DFT results

Q: What does DFT-LDA give for the (111) surface of Li3Sb [Pm-3m] (9.5 Å film)?
A: The average nearest-neighbor distance is 2.847 Å, the film thickness measured between the outermost atomic centers is 7.035 Å and the shortest interatomic contact is 2.823 Å.

Q: What does r2SCAN meta-GGA give for the (100) surface of PtNiAl2 [I4/mmm] (6.2 Å film)?
A: The average nearest-neighbor distance is 2.502 Å, the film thickness measured between the outermost atomic centers is 4.363 Å and the shortest interatomic contact is 2.410 Å.

Task: estimate the PBE+D3(BJ) result for a sheet of monoclinic BiLiCl4 [C2/m] (1L).
Answer: average nearest-neighbor distance 2.638 Å, height difference Δz between the highest and lowest atoms 3.128 Å, a-axis lattice constant 3.916 Å and cell parameter along the b axis 6.637 Å

Task: estimate the DFT-LDA result for tetragonal HgAg2SiTe4 (100) [I-42m] (slab thickness = 12.4 Å).
Answer: average nearest-neighbor distance 2.582 Å, film thickness measured between the outermost atomic centers 12.61 Å and shortest interatomic contact 2.448 Å

Q: What does DFT (PBEsol) give for the (11-20) surface of Sc2Y [R-3m] (8.4 Å film)?
A: The average nearest-neighbor distance is 3.141 Å, the film thickness measured between the outermost atomic centers is 6.881 Å and the shortest interatomic contact is 3.040 Å.

Task: estimate the DFT (PBEsol) result for monoclinic In4P2AsSb (010) [Cm] (slab thickness = 10.7 Å).
Answer: average nearest-neighbor distance 2.580 Å, film thickness measured between the outermost atomic centers 9.678 Å and shortest interatomic contact 2.511 Å

Task: estimate the rev-vdW-DF2 result for a sheet of C [R-3m] (4 layers).
Answer: average nearest-neighbor distance 1.423 Å, height difference Δz between the highest and lowest atoms 10.46 Å and mean interlayer d-spacing 3.488 Å

Task: estimate the r2SCAN meta-GGA result for NaCl-type magnesium telluride (001) (slab thickness = 11.9 Å).
Answer: average nearest-neighbor distance 2.874 Å, film thickness measured between the outermost atomic centers 9.239 Å and shortest interatomic contact 2.820 Å

Task: estimate the PBE+D3(BJ) result for a sheet of HfZrSnSe6 [P312] (1 layer).
Answer: average nearest-neighbor distance 2.691 Å, height difference Δz between the highest and lowest atoms 3.198 Å and a-axis lattice constant 6.550 Å

Q: What does DFT (PBE) give for the (110) surface of RbNaTiF6 [F-43m] (9.0 Å film)?
A: The average nearest-neighbor distance is 2.033 Å, the film thickness measured between the outermost atomic centers is 8.664 Å and the shortest interatomic contact is 1.825 Å.

Task: estimate the DFT (PBE) result for rhombohedral RuLuS2 (11-20) [R-3m] (slab thickness = 7.7 Å).
Answer: average nearest-neighbor distance 2.432 Å, film thickness measured between the outermost atomic centers 5.918 Å and shortest interatomic contact 2.325 Å

Task: estimate the DFT (PBEsol) result for the (0001) surface of hexagonal La2O3 [P-3m1] (6.0 Å film).
Answer: average nearest-neighbor distance 2.409 Å, film thickness measured between the outermost atomic centers 4.158 Å and shortest interatomic contact 2.337 Å

Task: estimate the DFT (PBE) result for tetragonal GaSc3N4 (100) [I4/mmm] (slab thickness = 4.5 Å).
Answer: average nearest-neighbor distance 2.118 Å, film thickness measured between the outermost atomic centers 2.569 Å and shortest interatomic contact 2.074 Å

Task: estimate the DFT (PBEsol) result for a (10-10) film of ruthenium metal (Ru) (thickness ≈ 12 Å, Fe substituted for the outermost Ru).
Answer: average nearest-neighbor distance 2.574 Å, height difference Δz between the highest and lowest atoms 9.651 Å and substituent–host NN distance in the slab 2.522 Å

Task: estimate the DFT (PBEsol) result for a (001) film of Ag2Li (film thickness ca. 14 Å, {0001} surface in the underlying hexagonal setting, Cu substitution at the outermost Ag positions).
Answer: average nearest-neighbor distance 2.686 Å, height difference Δz between the highest and lowest atoms 11.61 Å and substituent–host NN distance in the slab 2.613 Å

Task: estimate the DFT (PBEsol) result for orthorhombic VTi2C3 (001) [Immm] (slab thickness = 9.0 Å).
Answer: average nearest-neighbor distance 2.046 Å, film thickness measured between the outermost atomic centers 7.345 Å and shortest interatomic contact 2.002 Å

Task: estimate the PBE+D3(BJ) result for a sheet of 3R-MoSSe (3L).
Answer: average nearest-neighbor distance 2.446 Å, height difference Δz between the highest and lowest atoms 15.57 Å and mean interlayer d-spacing 6.166 Å

Q: What does DFT (PBEsol) give for a (111) film of cobalt disilicide (CoSi2) (thickness ≈ 9 Å, Ti substituted for the outermost Si)?
A: The average nearest-neighbor distance is 2.292 Å, the height difference Δz between the highest and lowest atoms is 7.903 Å and the substituent–host NN distance in the slab is 2.361 Å.

Task: estimate the DFT (PBE) result for tetragonal Sn4PbSeTe4 (100) [I4mm] (slab thickness = 6.8 Å).
Answer: average nearest-neighbor distance 2.872 Å, film thickness measured between the outermost atomic centers 4.598 Å and shortest interatomic contact 2.564 Å

Q: What does DFT (PBEsol) give for pyrite-type CdS2 (001) (slab thickness = 6.3 Å)?
A: The average nearest-neighbor distance is 2.263 Å, the film thickness measured between the outermost atomic centers is 4.581 Å and the shortest interatomic contact is 2.095 Å.

Q: What does DFT (PBE) give for hexagonal AgLaO2 (11-20) [P6_3/mmc] (slab thickness = 3.8 Å)?
A: The average nearest-neighbor distance is 2.071 Å, the film thickness measured between the outermost atomic centers is 1.705 Å and the shortest interatomic contact is 2.016 Å.

Q: What does DFT (PBEsol) give for the (11-20) surface of Ti2AlC MAX phase [P63/mmc] (7.6 Å film)?
A: The average nearest-neighbor distance is 2.208 Å, the film thickness measured between the outermost atomic centers is 5.967 Å and the shortest interatomic contact is 1.994 Å.

Task: estimate the DFT (PBEsol) result for tetragonal NbTiN2 (001) [I4_1/amd] (slab thickness = 10.7 Å).
Answer: average nearest-neighbor distance 2.089 Å, film thickness measured between the outermost atomic centers 8.853 Å and shortest interatomic contact 1.973 Å

Task: estimate the DFT (PBEsol) result for monoclinic MoNb (100) [P2/m] (slab thickness = 9.3 Å).
Answer: average nearest-neighbor distance 2.611 Å, film thickness measured between the outermost atomic centers 7.988 Å and shortest interatomic contact 2.461 Å

Task: estimate the DFT-LDA result for rhombohedral GaInO3 (0001) [R-3] (slab thickness = 14.0 Å).
Answer: average nearest-neighbor distance 1.969 Å, film thickness measured between the outermost atomic centers 11.97 Å and shortest interatomic contact 1.903 Å

Task: estimate the DFT (PBEsol) result for a (010)-oriented surface of orthorhombic tungsten diphosphide (WP2) [Cmc2_1] (slab thickness = 11.1 Å).
Answer: average nearest-neighbor distance 2.274 Å, film thickness measured between the outermost atomic centers 10.16 Å and shortest interatomic contact 2.145 Å

Task: estimate the DFT (PBE) result for a (010)-oriented surface of orthorhombic gallium (Ga) [Cmce] (slab thickness = 7.8 Å).
Answer: average nearest-neighbor distance 2.679 Å, film thickness measured between the outermost atomic centers 5.627 Å and shortest interatomic contact 2.609 Å

Task: estimate the DFT (PBE) result for hexagonal Zn3Cu (0001) [P6_3/mmc] (slab thickness = 4.3 Å).
Answer: average nearest-neighbor distance 2.701 Å, film thickness measured between the outermost atomic centers 2.369 Å and shortest interatomic contact 2.701 Å

Q: What does DFT (PBEsol) give for a (100) film of SnNiAg2 (~9 Å thick, indexed on the ordered crystal's axes, outermost Ni replaced by Co)?
A: The average nearest-neighbor distance is 2.699 Å, the height difference Δz between the highest and lowest atoms is 7.124 Å and the substituent–host NN distance in the slab is 2.569 Å.

Task: estimate the DFT (PBEsol) result for a (11-20) film of tantalum mononitride (TaN) (thickness ≈ 9 Å, Nb substituted for the outermost Ta).
Answer: average nearest-neighbor distance 2.147 Å, height difference Δz between the highest and lowest atoms 7.159 Å and substituent–host NN distance in the slab 2.056 Å

Q: What does DFT (PBE) give for L10 FeNi (101) [P4/mmm] (slab thickness = 12.3 Å)?
A: The average nearest-neighbor distance is 2.487 Å, the film thickness measured between the outermost atomic centers is 10.24 Å and the shortest interatomic contact is 2.476 Å.

Q: What does DFT (PBEsol) give for trigonal Zn2EuP2 (11-20) [P-3m1] (slab thickness = 4.0 Å)?
A: The average nearest-neighbor distance is 2.449 Å, the film thickness measured between the outermost atomic centers is 2.180 Å and the shortest interatomic contact is 2.341 Å.